DFT results

PET-OMAD-S (machine-learned potential) run on GaAlP2 in I-42d finished: E_form = -0.48 eV atom⁻¹
SCAN run on Hf2NbCN2 in I4mm (remark: doubtful: it includes the strain energy of another functional's geometry) finished: E_form = -1.43 eV atom⁻¹
RPBE run on WHfN2 in No. 187 finished: E_form = -0.69 eV atom⁻¹
BLYP run on NiAgAl in I4mm finished: E_form = -0.23 eV atom⁻¹